Computed values

Calculations on HfIn₃N₄ in Pm3̄m, cubic (+1.6% equibiaxial strain in (110)) with PBEsol yield a frequency of the lowest Γ-point optical mode (negative values denote imaginary frequencies) of 47.78 1/cm. With PBEsol, we obtain for ordered In₀.₅Al₀.₅N in Pmc2₁, orthorhombic (-1.6% equibiaxial strain in (010)) an atomic volume of 12.5 Å³ per atom.